Simulation summary

crystal & symmetry & system & method & remark & result \\
\hline
orthorhombic Ca2 Ge4 Pt3 Ta1 & No. 21 & - & optB88-vdW & - & average DOS within approximately ±0.4 eV of the Fermi level 0.419 states/eV per atom \\
orthorhombic Al1 Ca1 Pt1 (100) surface & No. 62 & 14.2 Å thick film & GGA-PBEsol & - & average DOS within approximately ±0.2 eV of the Fermi level 0.587 states/eV per atom \\
Cu11Sb3 & Pm & neutral Cu vacancy (site 4 of 11), 28-atom cell, Cu-rich & GGA-PBEsol & - & formation energy E$_{f}$ 0.40 eV \\
tetragonal Co1 La2 N1 Ni1 & No. 123 & - & r²SCAN & - & calculated energy band gap 0.00 eV \\
MgHgTe2 & Pmn21 & - & mBEEF & - & formation energy from the elements -0.64 eV per atom \\
hexagonal Bi1 K1 Sr1 (10$\bar{1}$0) surface & No. 194 & 15.3 Å thick film & r²SCAN & - & average nearest-neighbor distance ⟨d$_{NN}$⟩ 3.392 angstrom; vertical distance between the film's topmost and bottommost nuclei 13.69 angstrom; shortest interatomic distance d$_{min}$ 3.305 angstrom \\
CsIrS2 & P63/mmc & Sb substituting for S, 1 in 16 & r2SCAN+D3(BJ) & doubtful: the moment doesn't fit the electron count, so bands are partly filled on this k-mesh & total magnetic moment per cell 0.778 μ_B; maximum site-projected spin moment 0.108 μ_B \\
monoclinic Ca1 Sb3 & No. 12 & neutral missing antimony atom (VSb) (5-fold site), 32-atom supercell, Sb-rich conditions & GGA-PBEsol & - & formation energy E$_{f}$ 0.88 eV \\
rhombohedral Ag1 Al6 & No. 166 & - & r²SCAN & - & average DOS within approximately ±0.2 eV of the Fermi level 0.332 states/eV per atom \\
Fe2 Ge1 & - & film, in (110) orientation,, thickness ≈ 11 Å & HISS & - & calculated energy band gap 0.00 eV \\
tetragonal B1 La2 Ni2 Pd4 & No. 139 & - & GGA-PBEsol & - & cell volume per atom 16.0 Å^3/atom \\
La3In2Ge & P-3m1 & - & AM05 & - & average DOS within approximately ±0.2 eV of the Fermi level 0.511 states/eV per atom \\